MgCd2S2Te (P3m1), +3% biaxial strain in the (0001) plane by HSE06 => computed Eg^dir 1.175 eV, strain energy 13.36 meV/atom, avg. in-plane stress (+ = tension) 2.501 GPa